First-principles data

Task: estimate the r²SCAN result for SrLaCuAlO₅ (Pbcm, no. 57).
Answer: b-axis hole mass mh,b 0.30 m_e and mh* along c 0.55 m_e

Task: estimate the r²SCAN result for ScVO4 (C2/m).
Answer: b-axis hole mass mh,b 2.2 m_e, hole effective mass at 14° from the normal to the ab plane 7.3 m_e and effective mass of holes at 14° to the a-axis 17 m_e